Calculations on Cu1 Pt1 Zr4 (#65) with r²SCAN yield a width of hyperbolic range of 0.00 eV and a mean interband ε2 from 800 to 2500 nm of 47.
Calculations on Fr1 Pb1 Sn1 (#129) with r²SCAN yield an interband ε2 (0.5 eV) of 22, an interband ε2 (0.75 eV) of 15, an interband ε2 (1 eV) of 8.1, an interband ε2 (1.25 eV) of 7.9, an interband ε2 (1.5 eV) of 8.1 and an interband ε2 (2 eV) of 6.5.
With r2SCAN+rVV10, we obtain for Rb2P2S6 (Immm) a mean Bader charge (Rb) of 0.84 e, a mean Bader charge (P) of 1.74 e and a mean Bader charge (S) of -0.86 e.
Calculations on Ag3 Cs1 Gd2 Se5 (#63) with r2SCAN+rVV10 shifted to the HSE06 gap yield a refractive index at 589 nm (along a) of 2.96, a refractive index at 589 nm (along b) of 2.89 and a refractive index at 589 nm (along c) of 3.04.
With HSE, we obtain for Ba3 Mo1 O6 (#148) a calculated band gap of 3.76 eV.
With r²SCAN, we obtain for Y3RhIr2Zn3 (P-62m) a volume of 18.8 Å³/atom.
Calculations on Ge4 Rh5 Sr2 (#69) with r²SCAN yield a states at the Fermi level per eV per atom of its element (Sr 4d) of 0.31, a states at the Fermi level per eV per atom of its element (Rh 4d) of 0.50, a states at the Fermi level per eV per atom of its element (Ge 4s) of 0.060 and a states at the Fermi level per eV per atom of its element (Ge 4p) of 0.39.
Calculations on Mo1 Ta6 (#166) with r²SCAN yield a formation energy of -0.05 eV/atom.
Calculations on Ag15 In1 Sn4 (#123) with r²SCAN yield an electrons per atom (filled shells, Sn 5s) of 1.7, a band centre from the Fermi level (filled shells, Sn 5s) of -7.42 eV, an electrons per atom (filled shells, Sn 5p) of 3.1 and a band centre from the Fermi level (filled shells, Sn 5p) of -3.33 eV.
With r2SCAN+rVV10, we obtain for C32H20Cl4F6N4NiS2 (P-1) an electrons per atom (filled shells, C 2p) of 2.7, a band centre from the valence band top (filled shells, C 2p) of -5.19 eV, an electrons per atom (filled shells, S 3p) of 3.3, a band centre from the valence band top (filled shells, S 3p) of -5.93 eV, an electrons per atom (filled shells, Cl 3p) of 5.1 and a band centre from the valence band top (filled shells, Cl 3p) of -3.10 eV.
Calculations on Se1 Sn1 Y1 (#129) with r2SCAN+rVV10 (remark: metallic, and in good metals electrons carry most of the heat) yield a bulk over shear modulus of 1.80, a longitudinal sound speed of 4.49 km/s, a transverse sound speed of 2.54 km/s, a mean sound speed of 2.82 km/s, a Debye temperature of 287 K and a minimum lattice thermal conductivity of 0.62 W/(m K).
With r²SCAN, we obtain for Fe1 Zn1 (#51) a reflectance (450 nm) of 51 %, a reflectance (550 nm) of 58 %, a reflectance (633 nm) of 57 % and a reflectance (650 nm) of 55 %.